DFT results

| compound | space group | case | functional | remark | surface energy σ [J/m^2] |
|---|---|---|---|---|---|
| MoNi2Al | P4/mmm | (110) surface, 7.6 Å film | LDA | doubtful: it includes the strain energy of another functional's geometry | 2.4 |
| Ba<sub>2</sub>PtAs<sub>2</sub>(010) | No. 12 | 4.3 Å film | vdW-DF3-opt1 | doubtful: it includes the strain energy of another functional's geometry | 0.8 |
| PdAg<sub>4</sub>Sn(100) | No. 12 | 8.6 Å film | r2SCAN | - | 0.9 |
| Fe3Co2 | I4/mmm | (001) surface, 7.0 Å film | r2SCAN | doubtful: it includes the strain energy of another functional's geometry | 2.8 |
| LuScO<sub>3</sub>(100) | No. 62 | 5.6 Å film | SevenNet-0 (machine-learned potential) | - | 1.3 |
| chalcopyrite BeGeAs<sub>2</sub>(110) | - | 15.3 Å film | MS2 | doubtful: it includes the strain energy of another functional's geometry | 1.0 |
| BeHg<sub>3</sub>S<sub>4</sub>(100) | No. 121 | 5.6 Å film | PET-OMat-S (machine-learned potential) | - | 0.5 |
| Ca<sub>2</sub>WO<sub>5</sub>(001) | No. 5 | 5.4 Å film | PBEsol | - | 0.7 |